DFT results

DFT (PBEsol) predicts that a (001) surface slab of Au4Ag (t_film ≈ 7 Å, surface ∥ parent {110}_cubic) has a vacuum work function of 5.09 eV.

DFT (PBEsol) predicts that a (110) surface slab of Ni2AuSn (ca. 9 Å thick, outermost tin exchanged for antimony) has a vacuum work function of 4.78 eV.

DFT (PBEsol) predicts that a (10-10)-oriented Hf3Sb2S3 surface (P-62m) (slab thickness = 18.8 Å) has a vacuum work function of 4.41 eV.

PW91 gives Al substituting for Ge in a sheet of GeSe (12.5% Al) a vacuum work function of 3.76 eV.

DFT (PBE) gives a (001) surface slab of Co2GaAs (roughly 9 angstroms thick, using the ordered phase's crystallographic axes, outermost cobalt atoms replaced by iron) a vacuum work function of 4.30 eV.

DFT (PBEsol) predicts that a (10-10)-oriented ZrVN2 surface (R-3m) (slab thickness = 4.5 Å) has a vacuum work function of 3.87 eV.

DFT (PBE) gives the (010) surface of WMoGe2Si2 (Cm) (8.2 Å film) a vacuum work function of 4.77 eV.

HSE06 hybrid DFT predicts that the (110) surface of RuAl2 (I4/mmm) (13.3 Å film) has a vacuum work function of 4.59 eV.

r2SCAN meta-GGA gives the (001) facet of ruthenium dioxide (RuO2) (P42/mnm) (slab thickness = 15.5 Å) a vacuum work function of 4.43 eV. Experimentally, RuO2 (P42/mnm) has a work function of 4.95 eV (uniformly oxidised above 600 C).

DFT (PBEsol) predicts that a (001)-oriented FeCoSi4 surface (C2/m) (slab thickness = 12.9 Å) (remark: doubtful) has a vacuum work function of 4.78 eV.

DFT (PBEsol) gives a (110) surface slab of ScPdSb (roughly 9 angstroms thick, using the ordered phase's crystallographic axes, outermost antimony atoms replaced by cadmium) a vacuum work function of 3.96 eV.

DFT (PBEsol) gives a (11-20)-oriented Sn2SbBr surface (P-6m2) (slab thickness = 8.5 Å) (remark: doubtful) a vacuum work function of 4.33 eV.

DFT (PBEsol) predicts that a (110)-oriented MnFe2Ni3 surface (Pmmm) (slab thickness = 4.0 Å) has a vacuum work function of 4.78 eV.

r2SCAN+rVV10 gives a (110)-oriented HfTiN2 surface (P4/mmm) (slab thickness = 8.7 Å) a vacuum work function of 2.16 eV.

rev-vdW-DF2 gives a sheet of TaInPI (P3m1) (3 layers) (remark: doubtful) a vacuum work function of 3.49 eV.

r2SCAN meta-GGA gives a (001)-oriented Ta2VC3 surface (Immm) (slab thickness = 18.6 Å) a vacuum work function of 3.92 eV.

DFT (PBEsol) gives a two-dimensional crystal of TiSeTe a vacuum work function of 5.22 eV.

DFT (PBE) gives the (11-20) facet of cobalt aluminide (CoAl) (R-3m) (slab thickness = 8.1 Å) a vacuum work function of 4.10 eV.

DFT (PBEsol) predicts that a (100)-oriented AgIn surface (C2/m) (slab thickness = 12.2 Å) has a vacuum work function of 4.18 eV.

DFT (PBE) gives a (11-20)-oriented TiMoN2 surface (P-6m2) (slab thickness = 5.7 Å) a vacuum work function of 4.00 eV.

r2SCAN meta-GGA predicts that a (11-20)-oriented Zr2CSn MAX phase surface (P63/mmc) (slab thickness = 5.1 Å) has a vacuum work function of 3.27 eV.

r2SCAN meta-GGA predicts that a (110)-oriented Ta2RuCo surface (P4/mmm) (slab thickness = 6.4 Å) (remark: not the ground state; doubtful) has a vacuum work function of 4.50 eV.

optB88-vdW gives the (111) surface of Nb (Im-3m) (6.6 Å film) a vacuum work function of 3.87 eV. In experiments on it, the work function is 4.36 eV (bcc, single crystal, (111) face).

optB88-vdW predicts that the (110) surface of W2MoSi6 (I4/mmm) (9.1 Å film) has a vacuum work function of 4.51 eV.

DFT (PBEsol) predicts that the (110) facet of tetrataenite (NiFe) (slab thickness = 8.7 Å) has a vacuum work function of 4.70 eV.

vdW-DF gives a two-dimensional crystal of NbSSe (R3m) (2 ML) (remark: doubtful) a vacuum work function of 5.84 eV.

DFT (PBE) gives the (110) surface of CdO (Fm-3m) (6.8 Å film) a vacuum work function of 5.01 eV.

DFT (PBEsol) gives a (110) surface slab of PdAl (thickness ≈ 9 Å) a vacuum work function of 4.83 eV.

DFT (PBE) gives a (010)-oriented TaTiSi2 surface (Cmmm) (slab thickness = 11.1 Å) a vacuum work function of 4.02 eV.

r2SCAN+rVV10 gives the (100) surface of Ni2Cu3 (C2/m) (3.6 Å film) a vacuum work function of 4.78 eV.

DFT (PBE) gives a (11-20)-oriented AlB2-type zirconium diboride surface (P6/mmm) (slab thickness = 6.3 Å) a vacuum work function of 3.90 eV. When ZrB2 (P6/mmm) is measured, the work function is 3.67 eV (extrapolated to 0 K; increases linearly with temperature, thermionic emission).

DFT (PBEsol) gives the (11-20) facet of titanium nitride (TiN) (P-6m2) (slab thickness = 10.1 Å) a vacuum work function of 3.81 eV. Experiment gives TiN (Fm-3m) a work function of 3.74 eV.